First-principles data

Task: estimate the DFT-HSE06 result for a phosphorus–vacancy defect pair (P_Si–v_C) in zinc-blende SiC (3C polytype, charge 0, spin 1/2, about Cs symmetry, nucleus: Si with 4 C at 1.87 to 1.89 Å, 3.03 Å from the atom with the most spin) (remark: the isotropic part lacks core polarization).
Answer: smallest-magnitude principal value of the ²⁹Si hyperfine tensor -18.9 MHz, middle principal silicon-29 HFC value by magnitude -19.7 MHz and ²⁹Si principal hyperfine coupling constant of largest magnitude -27.8 MHz